- Ca4Ag3AuPb8 (space group I-42m): PET-OMat-S (machine-learned potential) formation energy per atom -0.32 eV atom⁻¹
- Cu4Tl3InTe8 (space group C2): LDA (remark: doubtful: it includes the strain energy of another functional's geometry) formation energy per atom -0.01 eV atom⁻¹
- Al2Sn4O11 (space group P-1): r2SCAN+D3(BJ) formation energy per atom -2.16 eV atom⁻¹
- VNi12Ga3 (space group P4/mmm): LDA (remark: doubtful: it includes the strain energy of another functional's geometry) formation energy per atom -0.33 eV atom⁻¹
- Ga2TeS (space group P2/m): LDA formation energy per atom -0.48 eV atom⁻¹
- Cu2Ga2Se3Te (space group C2): HSE formation energy per atom -0.57 eV atom⁻¹
- Y2RhAl4Ge2 (space group I4/mmm): LDA (remark: doubtful: it includes the strain energy of another functional's geometry) formation energy per atom -0.81 eV atom⁻¹
- TaSn2 (space group P6422): r2SCAN+SOC formation energy per atom 0.13 eV atom⁻¹